First-principles data

According to HISS, hydrogen interstitial in melt-quenched amorphous InGaZnO₄ (270 K/ps) (remark: a learned potential made the glass; not checked against measurements) has a σ_sites of the minimum single-hop proton hopping barrier to another O, q = +1 of 0.34 eV.